Computed values

Ba6SrCa5Mg4 [C2/m] | DFT-r2SCAN | mean bond length at the Sr site for 4-fold coordination: 4.159 Å | mean bond length at the Ca site for 4-fold coordination: 3.669 Å